First-principles data

Calculations on the (100) surface of lanthanum nickel arsenide (LaNiAs2) (P4/nmm) (9.9 Å film) with BLYP yield a work function φ of 3.2 eV.
Calculations on a free-standing 2D crystal of ZrSe2 (zirconium diselenide) (R-3m) (3 layers) with HSE06+D3 (remark: doubtful) yield a CBM effective mass of 0.37 m₀.
With r2SCAN, we obtain for Ca6GeO8 (Fm-3m) a cell parameter a of 9.399 angstrom.
With r2SCAN, we obtain for S substituting for Te (next to 1 Ge and 2 Sb) in a sheet of GeSbTe3 (4.17% S) a DOS within ~0.4 eV of EF of 0.472 states/eV per atom.
With HISS, we obtain for a sheet of In2GaTeSe2 (Cm) (1 layer) a calculated band gap Eg of 2.5 eV.
Calculations on the Nb-V-Fe compound NbV4Fe5 (P4/mmm) with MS1 (remark: doubtful: it includes the strain energy of another functional's geometry) yield an E_form of -0.2 eV atom⁻¹.
Calculations on the Nb-V-Cr compound Nb2VCr21 (C2/m) with PBEsol yield a V/N of 12 Å^3/atom.
Calculations on the (11-20) surface of titanium silver telluride (Ti3AgTe6) (R-3) (9.8 Å film) with HSEsol yield a work function φ of 5.0 eV.